Simulation summary

Formula; Symmetry; Case; Method; Result; observed
HfBeBi intermetallic; Cmcm; -; r2SCAN+rVV10; "density 10.55 g/cm³; E_hull (compound itself excluded from the hull) -28 meV per atom; atomisation energy per atom 4.67 eV per atom; total DOS at the Fermi energy 0.32 per eV per atom"; -
Cu3Au2; P4/m; -; DFT-r2SCAN; "density 13.91 g/cm³; E_hull (compound itself excluded from the hull) 8 meV per atom; atomisation energy per atom 3.73 eV per atom; total DOS at the Fermi energy 0.27 per eV per atom"; -
magnesium tungsten oxide Mg₃WO₆; R3̄; -; r2SCAN+U; "density 5.37 g/cm³; E_hull (compound itself excluded from the hull) 34 meV per atom"; -
silver mercury tin selenide Ag₂HgSnSe₄; I4̄; -; r2SCAN+rVV10; "density 6.37 g/cm³; E_hull (compound itself excluded from the hull) 11 meV per atom; atomisation energy per atom 2.94 eV per atom"; Ag2HgSnSe4 (orthorhombic, Pmn21): density = 6.523 g/cm³ (calculated from X-ray data)
Ga₁₇Nb₃₆C₁₈As; P6̄m2; -; DFT-PBEsol; "density 7.85 g/cm³; E_hull (compound itself excluded from the hull) 4 meV per atom; total DOS at the Fermi energy 0.40 per eV per atom"; -
FePd4; I4/m; -; r2SCAN+rVV10; "density 11.16 g/cm³; E_hull (compound itself excluded from the hull) 26 meV per atom; atomisation energy per atom 4.66 eV per atom; total DOS at the Fermi energy 0.81 per eV per atom"; -
Ti₂GeO₆; P4₂/mnm; -; DFT-r2SCAN; "density 4.85 g/cm³; E_hull (compound itself excluded from the hull) 34 meV per atom; atomisation energy per atom 6.16 eV per atom"; -
CaHg₃ intermetallic; P6₃/mmc; -; DFT-r2SCAN; "density 10.85 g/cm³; E_hull (compound itself excluded from the hull) -26 meV per atom; atomisation energy per atom 1.30 eV per atom; total DOS at the Fermi energy 0.41 per eV per atom"; -
magnesium hafnium carbide Mg₃Hf₅C; P6₃/mcm; spin polarization neglected; DFT-r2SCAN; "density 9.15 g/cm³; atomisation energy per atom 4.94 eV per atom; total DOS at the Fermi energy 0.602 per eV per atom"; -
GeMoO₄; I4₁md; -; r2SCAN+U; "density 6.16 g/cm³; E_hull (compound itself excluded from the hull) 32 meV per atom"; -
orthorhombic Mo₃Sc₂O₁₂; -; -; r2SCAN+U; "density 3.06 g/cm³; E_hull (compound itself excluded from the hull) -63 meV per atom"; -
titanium niobium sulfide Ti₇NbS₂₄; Cm; -; r2SCAN+rVV10; "density 3.34 g/cm³; E_hull (compound itself excluded from the hull) 1 meV per atom; atomisation energy per atom 4.71 eV per atom"; -
silver indium gallium selenide Ag₃InGa₂Se₆; I4̄; -; r2SCAN+rVV10; "density 5.71 g/cm³; E_hull (compound itself excluded from the hull) 1 meV per atom; atomisation energy per atom 3.38 eV per atom"; -
lanthanum nitride La₃N₂; P3̄m1; -; r2SCAN+D4; "density 6.40 g/cm³; E_hull (compound itself excluded from the hull) 7 meV per atom; total DOS at the Fermi energy 0.47 per eV per atom"; -
zirconium tantalum nitride Zr₃Ta₃N; Fd3̄m; -; DFT (LDA); "density 11.60 g/cm³; E_hull (compound itself excluded from the hull) 64 meV per atom; total DOS at the Fermi energy 1.04 per eV per atom"; -
niobium phosphide Nb₅P₄; I4/m; -; DFT-r2SCAN; "density 6.07 g/cm³; atomisation energy per atom 5.95 eV per atom; total DOS at the Fermi energy 0.369 per eV per atom"; -